Simulation summary

Crystal, Symmetry, Case, Method, Result
SiAl7, P4/mmm, -, optB86b-vdW, N(E) within ~0.2 eV of EF 0.374 states/eV per atom
BiCuO2, P4mm, -, PBE+U+D3, N(E) within ~0.2 eV of EF 0.167 states/eV per atom; avg. Fermi velocity vF 5.332 10⁵ m/s
ZnPtTaLu, P4mm, on the lattice of ScTaPtZn, r2SCAN meta-GGA, N(E) within ~0.2 eV of EF 0.603 states/eV per atom; avg. Fermi velocity vF 4.262 10⁵ m/s
zirconium ditelluride (ZrTe2), P-3m1, -, PBE+D3(BJ), N(E) within ~0.2 eV of EF 0.338 states/eV per atom; avg. Fermi velocity vF 5.423 10⁵ m/s